DFT results

Formula, Space group, System, Functional, Remark, Result, experimental value
Al2SiS, I-42d, "(110) surface, 7.8 Å film", WC, -, electron affinity χ 4.26 eV, -
CaPtGeSi2, I4mm, "As substituting for Ge, 1 in 9", HSE06, -, density of states N(E) averaged over approximately EF ± 0.4 eV 0.235 states/eV per atom, -
triclinic Ge8S3SeTe4, "P1, triclinic", "substitutional gallium impurity at the germanium site (Ga(Ge)) (site 2 of 8), 1-in-16 replacement", BEEF-vdW, -, calculated largest spacing between adjacent energy levels near the Fermi level 0.246 eV; calculated ε(lowest unoccupied) − ε(highest occupied) 0.000 eV, -
Sc2ZnGa, Fm-3m, "(110) surface, 4.7 Å film", HISS, -, work function Φ 3.79 eV, -
beta-calcium nitride(10-10) surface, -, 3.5 Å thick layer, sX-LDA, -, calculated Eg^dir 0.612 eV, "bulk Ca3N2 (α, anti-bixbyite, Ia-3): band gap 1.55 eV"
rhombohedral CoTeS2, "R-3m, rhombohedral", -, PBEsol, -, formation energy from the elements -0.32 eV atom⁻¹, -
VOF, Pnma, "(100) surface, 10.5 Å film", HSE06, -, electron affinity χ 3.15 eV, -
PbSnSeTe, P2/m, "neutral Pb-on-Sn antisite, 32-atom cell", OFR2, "doubtful: the cells may differ in a second way, such as a distortion that only some of them made, so their differences needn't come from the stated change", calculated ε(lowest unoccupied) − ε(highest occupied) 0.093 eV, -
TiPd2, I4/mmm, "In substituting for Ti, 1 in 9", r2SCAN, -, a-axis lattice constant 3.249 Å; c 8.738 Å; average nearest-neighbor distance at the 14-coordinate dopant site 2.925 Å; per-atom volume change ΔV/V0 1.008 %, -
tetragonal Zr5MoRh4(110) surface, "P4/mmm, tetragonal", 4.7 Å thick layer, PBEsol, -, work function Φ 3.87 eV, -
tetragonal Ca2Mg5Y, "I4/mmm, tetragonal", -, r2SCAN, -, density of states N(E) averaged over approximately EF ± 0.4 eV 0.653 states/eV per atom, -
trigonal BeZn2Te3, "P3m1, trigonal", -, HSE06, -, "stiffness matrix element C44 25.14 GPa; Poisson's ratio (Voigt–Reuss–Hill average) 0.268; longitudinal sound velocity vl (polycrystalline) 4.054 km s⁻¹; speed of sound (shear waves, polycrystal) 2.284 km s⁻¹; ΘD (elastic) 252.9 K", -